Computed values

Pd2AgSn (Fm-3m), Ni_Pd, 25% Ni doping
functional: GGA-PBEsol
density of states within about 0.4 eV of the Fermi level: 0.460 states/eV per atom

MgPd2Ag (P4/mmm), Au_Pd, on 1 of 16 sublattice sites
functional: HSE
remark: doubtful: the average over energy may be far from the value at the Fermi level itself, and can even change the other way
density of states within about 0.4 eV of the Fermi level: 0.217 states/eV per atom

WC-type ruthenium monoboride, Zn_Ru, 25% Zn doping
functional: rev-vdW-DF2
density of states within about 0.4 eV of the Fermi level: 0.274 states/eV per atom

Zr2PtPdAl2 (P-6m2), neutral Pt vacancy, 36-atom cell
functional: GGA-PBEsol
density of states within about 0.4 eV of the Fermi level: 0.587 states/eV per atom

Co2AlSi2 (P-3m1), Ru_Al, on 1 of 6 sublattice sites
functional: v2-sregTM
density of states within about 0.4 eV of the Fermi level: 0.403 states/eV per atom
spin polarisation near the Fermi level: -6.20 %
net spin moment of the cell: 2.948 μB
largest spin moment on one atom: 1.335 μB

ε′-iron monohydride, Co_Fe (site 1 of 2), 6.25% Co doping
functional: TM
density of states within about 0.4 eV of the Fermi level: 0.496 states/eV per atom
spin polarisation near the Fermi level: -49.58 %
net spin moment of the cell: 35.3 μB
largest spin moment on one atom: 2.443 μB

CoNi2Si6 (C2/m)
functional: r²SCAN
remark: doubtful: the k-mesh, or the interpolation on it, may be too coarse
density of states within about 0.4 eV of the Fermi level: 0.156 states/eV per atom

NbW5Mo2 (C2/m), V_Mo^{×}, 24-atom supercell
functional: HSE
density of states within about 0.4 eV of the Fermi level: 0.451 states/eV per atom

Pd6AgBi (P4/mmm), Ag_Bi^{×}, 32-atom supercell
functional: HISS
density of states within about 0.4 eV of the Fermi level: 0.510 states/eV per atom

TaNbCo3Al3 (P4mm)
functional: r²SCAN
density of states within about 0.4 eV of the Fermi level: 0.610 states/eV per atom
spin polarisation near the Fermi level: -8.69 %
largest spin moment on one atom: 1.394 μB

Sr2CuNi3P4 (P-4m2), Ni_P^{×} (site 2 of 3), 30-atom supercell
functional: GGA-PBEsol
density of states within about 0.4 eV of the Fermi level: 0.515 states/eV per atom

Ca2NbPt3Ge4 (P-4m2)
functional: HSE
density of states within about 0.4 eV of the Fermi level: 0.342 states/eV per atom